Calculated properties

Compound	Space group	System	Method	Result
ordered Mg₀.₂₅Zn₀.₇₅S	P3m1	ε_biax = +1.5% in the (0001) plane	PBEsol	E(ε) − E(0) 3.830 meV/atom; average in-plane normal stress (+ tensile, − compressive) 2.007 GPa
tin monoxide (SnO)	-	2D form, +1% uniaxial strain along the shortest lattice vector	r2SCAN	E(ε) − E(0) -0.033 meV/atom; 2D uniaxial stress σ (positive in tension) 0.009 N/m
strontium aluminum tantalate (Sr₂AlTaO₆)	P4/mmm	ε_biax = +0.5% in the (001) plane	r2SCAN	E(ε) − E(0) 0.714 meV/atom; average in-plane normal stress (+ tensile, − compressive) 2.019 GPa
YScInN₃	Imm2	sheared by +5.4% between the [001] and [100] axes	PET-OMat-S (machine-learned potential)	E(ε) − E(0) 6.903 meV/atom; shear stress 2.964 GPa
Sb₂SeTe₂	-	2D form, ε_biax = -1% in plane	PBE	E(ε) − E(0) 1.613 meV/atom; mean in-plane stress (σ_xx + σ_yy)/2 (negative in compression) -0.811 N/m
ordered Mg₀.₅Zn₀.₅O	Pmn2₁	ε_biax = -0.8% in the (001) plane	PBE	E(ε) − E(0) 1.089 meV/atom; average in-plane normal stress (+ tensile, − compressive) -1.656 GPa
Ti₄CN₃	Cmmm	ε_biax = +1.6% in the (010) plane	GFN1-xTB (tight binding)	E(ε) − E(0) 6.489 meV/atom; average in-plane normal stress (+ tensile, − compressive) 5.877 GPa
Ti2Ta2NbVC6	Amm2	-4.5% uniaxial strain along [001]	CHGNet 0.3.0 (machine-learned potential)	E(ε) − E(0) 21.15 meV/atom; uniaxial normal stress (compression negative) -16.13 GPa
SrPbZr2O6	I-42m	+3% uniaxial strain along [100]	SevenNet-0 (machine-learned potential)	E(ε) − E(0) 6.841 meV/atom; uniaxial normal stress (compression negative) 5.069 GPa
FePtGe2	P21	+1.2% biaxial strain in the (001) plane	PET-OMat-S (machine-learned potential)	E(ε) − E(0) 1.051 meV/atom; average in-plane normal stress (+ tensile, − compressive) 0.875 GPa
cubic STO	-	ε_biax = +1.5% in the (111) plane	rigid-ion Morse (force field)	E(ε) − E(0) 6.184 meV/atom; average in-plane normal stress (+ tensile, − compressive) 5.331 GPa
tungsten disulfide (WS₂)	P6₃/mmc	ε_biax = +4.5% in the (0001) plane	PBE+D3(BJ)	E(ε) − E(0) 60.41 meV/atom; average in-plane normal stress (+ tensile, − compressive) 11.59 GPa